Computed values

According to r2SCAN+rVV10 with independent particles and HSE06's gap, germanium disulfide in P4_2/nmc, tetragonal has an IPA optical dielectric constant of 5.83, a polarization-dependent absorption edge shift of 0.50 eV, a theoretical maximum solar cell efficiency for a film 500 nm thick of 9.7 % and an optical absorption coefficient α at 589 nm of 0.00 per μm. According to r2SCAN+rVV10, S5SeTa3 in P31m, trigonal has a calculated density of 7.24 g/cc, an energy relative to the most stable decomposition products of 25 meV per atom, an atomization energy per atom of 5.93 eV per atom and a DOS at the Fermi level of 0.50 per eV per atom. According to r2SCAN+rVV10, Ca3Pt2AuAs3 in P-6m2 (wavelength: 633, thickness: 10) has a chroma C* of 6, a fraction of incident solar radiation absorbed by a flat surface of 53 %, a visible light transmittance of a film 10 nm thick of 42 %, a bandwidth of hyperbolic dispersion of 0.11 eV and a polarization contrast in reflectance at 633 nm of 6 points. According to r2SCAN+rVV10, BaSe2Tl2 in P-3m1, trigonal has an E_form of -1.19 eV per atom. At the PET-OMat level, Na2Tl5Tm in P4/mmm, tetragonal shows an isochoric thermal pressure coefficient γV (ML potential, 300 K) of 2.65 MPa/K. According to DFT-r2SCAN, Ho3InN in Pm-3m has a calculated density of 9.59 g/cc and a DOS at the Fermi level of 0.37 per eV per atom. At the a calculation of effective masses (r2SCAN on HSE06's structure, without spin-orbit coupling) level, CaMg3GeN4 in Cm (remark: or more) shows a mh* along the heaviest direction of 50 m_0. At the DFT-PBEsol level, BaPPt3 in I4mm, tetragonal shows an E_form of -0.73 eV per atom. According to r2SCAN+rVV10, chromium selenide bromide in I4_1md, tetragonal has a mh* along the heaviest direction of 3.94 m_0, a separation ΔE between the top valence band and the next lower band at the hole band edge of 0.02 eV, a closest approach in energy of the next band to the lowest conduction band in the vicinity of the CBM of 0.00 eV and a closest approach in energy of the top valence band to the next lower band around the VBM of 0.00 eV. According to DFT-r2SCAN, KNi3In5 in P6/mmm has a min. optical phonon freq. of 62 cm-1, a frequency of the highest optical mode at q = 0 neglecting LO–TO splitting of 267 cm-1 and a vibrational frequency of K with all other atoms fixed of 81 cm-1. At the DFT-r2SCAN level, IrRbSn2 in Cmcm, orthorhombic shows an E_form of -0.22 eV per atom. At the r2SCAN+rVV10 level, Br2CsInS in Pmc2_1, orthorhombic shows a net magnetization of 0.00 μB per atom. At the DFT-PBEsol level, Li3MgPd2Si2 in R3m, rhombohedral shows a cell volume per atom of 13.4 Å³ per atom. According to HSE06+D3, CdCl3In in Pnma, orthorhombic has a calculated Eg of 3.44 eV. According to DFT-r2SCAN, Cu3O7Sr2Y in Pmmm, orthorhombic has a current spin polarization P (majority minus minority) of 0.0 %, an ωp,min over all directions of 0.67 eV, a maximum plasma frequency over all directions of 3.49 eV, a resistivity × mean free path (ρλ) of 34.7 10⁻¹⁶ Ω m², a ρλ along the best axis of 17.5 10⁻¹⁶ Ω m² and a (ρλ)_max (worst axis) of 297.9 10⁻¹⁶ Ω m². At the DFT-HSE06 level, chalcopyrite lithium aluminum telluride shows a calculated Eg of 3.08 eV. According to DFT-r2SCAN, Ag2Cl3Na in I4/mmm, tetragonal has a low-frequency dielectric constant of 9.1. At the r2SCAN+rVV10 level, BaGa2Ge2 in I4/mmm, tetragonal shows an E_form of -0.41 eV per atom. At the anisotropic Eliashberg theory in PBEsol level, D019 GaTi3 in P6_3/mmc, hexagonal shows a superconducting critical temperature Tc (anisotropic Migdal–Eliashberg) of 0.0 K. At the r2SCAN+U level, Co3MnO4 in I4/mmm, tetragonal shows a cell volume per atom of 10.0 Å³ per atom. According to DFT-HSE06, rubidium aluminum molybdate in P-3m1, trigonal has a low-frequency dielectric constant of 6.6. According to linear response in PBEsol, LaIr3Zn2 in P6/mmm has a λ of 1.39. According to r2SCAN+rVV10, Rb2S4Te in C2/m, monoclinic has a net magnetization of 0.00 μB per atom. At the DFT-r2SCAN level, MgCuP in Pnma shows a cell volume per atom of 14.7 Å³ per atom.